First-principles data

We ran DFT (r2SCAN) on an O vacancy with added H near the interface of amorphous SiO2 on β-Ga2O3(-201) (1.0 Å into the β-Ga2O3 from interface 1) (remark: one site in one model; a nearby site is lower; a lower state of another sort isn't counted; the passivant doesn't stay bonded at the defect; its depth differs with its charge; not checked against measurements) and found that its binding energy (positive if bound) relative to interstitial H 5.2 Å into the β-Ga2O3 (Fermi level at mid-gap of β-Ga2O3) is 1.10 eV.